DFT results

formula  symmetry  case  method  remark  result
CuAl$_{2}$  No. 140  vacancy-assisted zirconium migration, Al-site substitutional–vacancy pair, vacancy also on the Al site  PBEsol on r2SCAN geometries  not checked against measurements  solute-vacancy binding energy (positive if they attract) 1.29 eV
MeOH adsorbed on bare Si(100), with buckled dimers (p(2×2))  -  molecular adsorption, coverage 0.85 nm⁻²  RPA+rSE@PBEsol//r2SCAN+rVV10  the same calculation in CCSD(T)-corrected RPA+rSE missed its lab check  adsorption energy (negative if bound) -1.14 eV
Al$_{2}$O$_{3}$-on-Al$_{0.25}$Ga$_{0.75}$N heterostructure with (0001) substrate orientation  -  Al atom (bonded to 3 O at 1.71 to 2.20 Å and 1 N at 1.90 Å; 2.5 Å from the defect's centre; 1.0 Å into the amorphous Al2O3 from the interface at the N face (000-1) of Al0.25Ga0.75N) at an O vacancy (charge +2; 1.1 Å into the amorphous Al2O3 from the interface at the N face (000-1) of Al0.25Ga0.75N) in a stack  PBEsol ΔSCF on HSE06 geometries  atoms' shifts narrowly missed their lab check; one small model of the interface; the glass has partly ordered; includes a wider rearrangement of the stack; the frozen core made Al's shifts 12% off in test molecules  final-state (screening) part of the Al 2p shift (relative to the same atom without the defect) -0.20 eV
aqueous conversion of [In(C3H11N2)(OH)(H2O)4]³⁺ (octahedral, singlet, ligand bound by 1 amine N, protonated at amine N) to [In(C3H11N2)(OH)(H2O)5]³⁺ (pentagonal bipyramidal, singlet, ligand bound by 1 amine N, protonated at amine N)  -  balanced by liquid water; ligand, in any protonation state: 1,3-diaminopropane  PBE0-D3(BJ)/SMD//B3LYP-D4 with no outer waters  not checked against measurements  standard Gibbs energy change at 25 °C 32.7 kJ/mol
Ru  No. 194  Ag replacing Ru at the peak of the γ-surface path for a 1/3[1$\bar{1}$00] displacement on (0001)  r²SCAN  -  Bader charge of Ag (on the site nearest the fault plane) -0.12 e; distance from Ag to its nearest atom (on the site nearest the fault plane) 2.68 Å; Bader charge of Ag (far from the fault) -0.12 e; distance from Ag to its nearest atom (far from the fault) 2.702 Å; relaxation volume (far from the fault) 2.9 Å³
gaseous PCl2(NCO)  -  name: dichloro(isocyanato)phosphine  ωB97M-V//ωB97X-D3(BJ)  -  Cl 3p share of the orbital emptied by vertical ionization 32 %; P 3p share of the orbital emptied by vertical ionization 27 %; P 3s share of the orbital emptied by vertical ionization 18 %; N 2p share of the orbital emptied by vertical ionization 14 %; O 2p share of the orbital emptied by vertical ionization 6 %; root-mean-square radius of the orbital emptied by vertical ionization 2.0 Å
AlN  -  silicon dopant on a nitrogen site, total magnetization (μB): 3 for q = +2, 2 for q = +1  HISS + one-dimensional multiphonon theory with HSE06 coupling  the spin is unsure; such values missed their lab check badly, and real capture can be far faster  direct multiphonon capture cross-section at 300 K (hole capture at charge +1) 4.8e-24 cm²
AlCl2F on the Al/Ni-terminated (110) surface of NiAl  -  -  RPBE//rev-vdW-DF2  the same calculation in rev-vdW-DF2 missed its lab check  adsorption energy (negative if bound) -0.95 eV; formation energy (against Al(s), HCl(g), HF(g) and H2(g)) -4.05 eV
monoclinic ZrO$_{2}$  -  rhodium dopant on a zirconium site, total magnetization (μB): 1 for q = -2, 0 for q = -3  DD-r2SCAN  one charge is never the lowest (negative U)  transition level above valence band (-2/-3) 4.52 eV; transition level below conduction band (-2/-3) 1.49 eV
InAl7N8  Cm  Fe on Al's site, an ordered alloy, on the 2a site with 4 N neighbours at a mean 1.91 Å  DD-RSH-CAM  less sure for a partly filled d or f shell; this method missed its lab check  transition level above valence band (+1/0) 0.43 eV; transition level below conduction band (+1/0) 4.79 eV; transition level above valence band (0/-1) 3.74 eV; transition level below conduction band (0/-1) 1.49 eV
C$_{2}$H$_{2}$/W(110)  -  -  detailed balance with unit sticking on optB88-vdW//rev-vdW-DF2  the same calculation in rev-vdW-DF2 missed its lab check on binding energies  log10 of the desorption rate constant in s⁻¹ (200 °C) -28.4; log10 of the desorption rate constant in s⁻¹ (300 °C) -20.5; log10 of the desorption rate constant in s⁻¹ (400 °C) -14.9
(0001) surface of β-Si$_{3}$N$_{4}$ with 6.0 NH$_{2}$ nm⁻² and 6.0 NH nm⁻²  -  etch step (*N)2(*NH)SiF + FNO(g) → (*N)2SiF2 + *NH(NO) (FNO breaking the Si-N back bond (to *NH)), cell area 1.50 nm²  RPBE//r2SCAN+rVV10  not checked against measurements  adsorption energy before reaction (negative if bound) 0.17 eV; reaction energy (from the separated reactants to the product) 1.85 eV
SiO$_{2}$ (amorphous, low density)  -  one CO2 molecule, site of lowest insertion energy in one supercell, nearest atom of the unperturbed glass 3.18 Å from its center, tightest contact O–O 2.97 Å, thermal motion neglected  r2SCAN+rVV10  the glass is a bond-switching model  harmonic wavenumber of the guest with the glass held still (7th highest mode) 60 cm-1; harmonic wavenumber of the guest with the glass held still (8th highest mode) 40 cm-1
PtSi  No. 62  randomly located platinum vacancy defects (V_Pt), c = 3.0/100 per lattice site, or 6% relative to Pt sites only  r2SCAN on PBEsol geometries  the perfect host distorts too  density of states at the Fermi level 0.21 states/(eV atom)
solid CH3BCl5NSi (SMILES CN(B(Cl)Cl)[Si](Cl)(Cl)Cl)  -  molecular crystal, space group P21/m, Z = 2 in the primitive cell  rev-vdW-DF2  -  shortest intermolecular Cl-H contact 2.92 Å
bare Mo(110) slab  -  C atom (in C8H10O2Ru; bonded to O and Ru, and to 3 Mo of the surface; one of 2 alike) of the adsorbed product of the step Ru(dmbd)(CO)3 → Ru(dmbd)(CO)2* + CO* (dmbd = 2,3-dimethylbutadiene), at a coverage of 0.89/nm²  PBEsol ΔSCF on r2SCAN+rVV10 geometries  not checked against measurements; the product may have lower forms  core-level C 1s binding-energy shift (relative to C bonded to O and Ru in gaseous Ru(dmbd)(CO)3, after adding the adsorbate-free surface's work function) -3.43 eV
otherwise Cl-terminated Ge(001)-(2×1)  -  reaction GeH4(g) → GeH3* + H* (dissociative adsorption) at the two atoms of one dimer (bare Ge and bare Ge), surface supercell of 2.56 nm²  HSE06-D3(BJ)//r2SCAN+rVV10 with a ωB97M-V cluster correction  not checked against measurements; other bonds change too; the product isn't quite the equation's  reaction energy (from the separated reactants to the product) -0.17 eV
hcp Mg  No. 194  -  HSE  not checked against measurements  product ρλ of resistivity and mean free path (constant mean free path, along a) 10.7 ×10⁻¹⁶ Ω m²; product ρλ of resistivity and mean free path (constant mean free path, along c) 9.32 ×10⁻¹⁶ Ω m²; product ρλ of resistivity and mean free path (constant mean free path, averaged over directions) 10.2 ×10⁻¹⁶ Ω m²
the gas-phase dissociation Nb(SiH3)F4⁺ (rearranged) → Nb(SiH3)F3 + F⁺  -  -  ωB97M-V//ωB97X-D3(BJ)  not checked against measurements  dissociation energy at 0 K 14.85 eV
the gas-phase dissociative electron attachment e⁻ + WO2F2 → WO2F + F⁻  -  -  CCSD(T)//ωB97X-D3(BJ)  not checked against measurements  thermochemical threshold energy at 0 K 2.67 eV
In-substitutional Cd in freestanding ML InSe  -  -  r2SCAN+rVV10  not checked against measurements  formation energy when neutral (from hcp Cd and solid In) 1.08 eV
monoclinic HfO$_{2}$($\bar{1}$11) hydroxylated to 2.3 bridged and 2.3 terminal OH groups/nm²  -  surface Hf atom (bonded to 6 O, and to C of the adsorbate; 1.6 Å below the adsorbate-free surface's top heavy atom) beside intact adsorbed AlEt3, at a coverage of 0.76/nm²  r2SCAN+rVV10  a bond of the surface opens  shortest bond length Hf-O 2.06 Å; longest bond length Hf-O 2.24 Å; bond length Hf-C (to the adsorbate) 2.60 Å
reaction Rh(Me-amd)* → Rh(CH3NC(CH2)NCH3)* + H* on Si-terminated MnP-type RhSi(011) (axes b < a < c)  -  Me-amd: N,N'-dimethylacetamidinate  r2SCAN+rVV10//rev-vdW-DF2  the same calculation in rev-vdW-DF2 missed its lab check  activation barrier from the adsorbed reactant 1.42 eV
shorted MIM capacitor with a wurtzite Al$_{0.67}$Sc$_{0.33}$N(0001) dielectric and Al(111) electrodes  -  8 cation planes thick, ordered alloy with zigzag chains of the rarer cation, fcc Al strained to fit the film, abrupt single-domain model, with 1/3 N added for each outermost cation at its top interface, polarized away from the top interface, planes counted from the interface that the polarization points away from  r2SCAN+rVV10  not checked against measurements; an electrode reconstructed  density of states at the Fermi level in cation plane 1 0.024 per eV per cation; density of states at the Fermi level in cation plane 2 0.0021 per eV per cation; density of states at the Fermi level in cation plane 3 0.00031 per eV per cation; density of states at the Fermi level in cation plane 4 6.7e-05 per eV per cation; density of states at the Fermi level in cation plane 5 0.00019 per eV per cation; density of states at the Fermi level in cation plane 6 0.00081 per eV per cation